Calculated properties

compound  symmetry  case  method  result
SrCa3Se4  Cmmm  at 300 K  r2SCAN+rVV10  lattice thermal conductivity 9.9 W/(m K); isotopically pure lattice thermal conductivity 10 W/(m K); lattice thermal conductivity in 100 nm grains 5.7 W/(m K); lattice thermal diffusivity 6.8 mm²/s; isochoric heat capacity 1.47 MJ/(m³ K); heat capacity weighted anharmonic linewidth percent of frequency 0.86
Sr2MnSi2O7  P-421m  at 300 K  r2SCAN+U  lattice thermal conductivity 1.6 W/(m K); isotopically pure lattice thermal conductivity 1.6 W/(m K); lattice thermal conductivity in 100 nm grains 1.3 W/(m K); lattice thermal diffusivity 0.75 mm²/s; isochoric heat capacity 2.09 MJ/(m³ K); heat capacity weighted anharmonic linewidth percent of frequency 4.7
LaBi3S6  P21/m  evaluated at temperature T = 600 K  r2SCAN+rVV10  lattice thermal conductivity (a) 0.67 W/(m K); lattice thermal conductivity (b) 1.3 W/(m K); lattice thermal conductivity (c) 0.56 W/(m K)
Zn2Sn2AsP3  C2  evaluated at temperature T = 600 K  DFT (r2SCAN)  lattice thermal conductivity 11 W/(m K); isotopically pure lattice thermal conductivity 12 W/(m K); lattice thermal conductivity in 100 nm grains 4.7 W/(m K); lattice thermal diffusivity 6.5 mm²/s; isochoric heat capacity 1.74 MJ/(m³ K); heat capacity weighted anharmonic linewidth percent of frequency 1.6